Simulation summary

Crystal & Space group & System & Theory & Electron affinity (EA) [eV] & lab value \\
\hline
monoclinic gadolinium(III) oxide & - & (010) face, Gd$_{2}$O$_{3}$-terminated, with Gd$_{2}$O$_{3}$ beneath, from the bulk band edges & HSE & 0.17 & Gd2O3 (Ia-3): electron affinity 2.5 eV \\
silicon ditelluride (SiTe$_{2}$) & #72 & (010) face, Te-terminated, with Si beneath, from the bulk band edges & HSE & 4.68 & - \\
MgNb$_{3}$O$_{8}$ & #8 & (40$\bar{1}$) face, terminated by 0.5 O (out of 2 O), with O beneath, from the bulk band edges & HSE & 3.83 & - \\
CaGa2S4 & Fddd & (010) surface, ending in S over 2 Ca, from the bulk band edges & r²SCAN & 2.62 & - \\
Ta3O7F & Cmmm & (131) surface, ending in half a plane of OF over 2 O, from the bulk band edges & r²SCAN & 6.03 & - \\
ZnSiO3 & Ibam & (100) surface, ending in half a plane of Zn over 2 O, from the bulk band edges & HSE & 2.03 & - \\
MgCd$_{2}$Se$_{2}$S & #36 & (110) face, CdSe-terminated, with CdSe beneath, from the bulk band edges & r2SCAN+rVV10 & 4.40 & - \\
Cu$_{2}$HgSiTe$_{3}$Se & #8 & (010) face, CuTe-terminated, with HgSiTeSe beneath, from the bulk band edges & r2SCAN+rVV10 & 4.92 & - \\
BaSrMnSe3 & Pnma & (101) surface, ending in Mn over 3 Se, from the bulk band edges & r2SCAN+rVV10 & 3.15 & - \\
wurtzite-stannite Cu$_{2}$HgGeS$_{4}$ & #31 & (010) face, terminated by 2 S, with 2 Cu beneath, from the bulk band edges & r²SCAN & 4.80 & - \\
NaCu(SO4)F & C2/c & (100) surface, ending in O over O and NaCuSF, from the bulk band edges & HSE & 4.30 & - \\
Ba6Fe8S15 & I4/m & (100) surface, ending in S over half a plane of Ba, 2 S and 2 Fe, from the bulk band edges & r²SCAN & 3.80 & - \\
BaCa6O(PO4)4 & R-3m & (01-12) surface, ending in 2 O over Ca, from the bulk band edges & HSE & -0.16 & - \\
In2Te5(II) & C2/c & (001) surface, ending in Te over Te and In, from the bulk band edges & r2SCAN+rVV10 & 4.09 & - \\
sodium aluminium hydride (NaAlH$_{4}$) & #88 & (112) face, H-terminated, with H beneath, from the bulk band edges & HSE & 1.61 & - \\
Rb$_{2}$SnTe$_{5}$ & #140 & (110) face, terminated by half a plane of Rb, with Te beneath, from the bulk band edges & HSE & 2.06 & - \\